DFT results

| compound | symmetry | case | functional | remark | result |
|---|---|---|---|---|---|
| CoSi | P213 | Ir on Co's site | PBEsol | not checked against measurements | formation energy relative to the most stable Ir site in the extreme Co-rich limit, where a native defect has zero formation energy 0.00 eV; formation energy relative to the most stable Ir site in the extreme Si-rich limit, where a native defect has zero formation energy 0.00 eV; formation energy relative to the most stable Ir site, at the midpoint of the chemical potential range 0.00 eV |
| cubic Al1 Ni1 | #221 | point defect Ir_Ni | PBEsol | not checked against measurements | formation energy relative to the most stable Ir site in the extreme Ni-rich limit, where a native defect has zero formation energy 0.00 eV; formation energy relative to the most stable Ir site in the extreme Al-rich limit, where a native defect has zero formation energy 0.00 eV; formation energy relative to the most stable Ir site, at the midpoint of the chemical potential range 0.00 eV |
| tetragonal Mo1 Si2 | #139 | point defect Ir_Mo | r2SCAN | not checked against measurements | formation energy relative to the most stable Ir site in the extreme Mo-rich limit, where a native defect has zero formation energy 1.68 eV; formation energy relative to the most stable Ir site in the extreme Si-rich limit, where a native defect has zero formation energy 0.00 eV; formation energy relative to the most stable Ir site, at the midpoint of the chemical potential range 0.00 eV |
| orthorhombic Ni1 Si1 | #62 | point defect Ir_Ni | PBEsol | not checked against measurements | formation energy relative to the most stable Ir site in the extreme Ni-rich limit, where a native defect has zero formation energy 0.00 eV; formation energy relative to the most stable Ir site in the extreme Si-rich limit, where a native defect has zero formation energy 0.00 eV; formation energy relative to the most stable Ir site, at the midpoint of the chemical potential range 0.00 eV |